PbWO5 in Cm by AM05 -> ΔHf -1.42 eV/atom
V2Pd3 in I4/mmm by PET-OMat-S (machine-learned potential) -> compression modulus 177 GPa
ZrIr2Ga in I4/mmm, on the lattice of TiIr2Ga by PET-OMat-S (machine-learned potential) (remark: without LO-TO splitting) -> maximum zone-center phonon frequency (no LO-TO splitting) 265 cm-1
ordered GeS0.5Se1.5 in C2 by r²SCAN -> wavenumber of the lowest-lying optical phonon at the Brillouin zone centre (negative if imaginary) 57.86 cm-1, isotropic average of the lattice thermal conductivity tensor at room temperature 4.085 W/(m K), isotopically pure lattice thermal conductivity κ_pure at room temperature, averaged over x, y and z 4.218 W/(m K)
Si5CGe4 in I-4m2 by GFN1-xTB (tight binding) -> computed direct band gap 0.245 eV
AuBiS2 in R-3m, -0.75% (0001) biaxial strain by PBEsol -> computed direct band gap 1.453 eV
AuPS2 in Cm by OFR2 (remark: doubtful) -> average electron effective mass 0.38 m_e
Mg3HgZn2S2Se4 in P1 by PBEsol -> compression modulus 56 GPa